1. rhombohedral PtCoO₂ [R3̄m], uniaxial strain ∥ [0001]: +2%: GGA-PBEsol V/N 10 Å³ per atom
2. orthorhombic Fe₂RuPd₂Ni₃ [Pmm2], (010) in-plane biaxial strain of +0.75%: GGA-PBE V/N 13 Å³ per atom
3. wurtzite Si₀.₅Ge₀.₅ [P6₃mc]: GFN1-xTB (tight binding) V/N 23 Å³ per atom
4. Cu2ZnSiO4 [P-3m1]: GGA-PBE V/N 11 Å³ per atom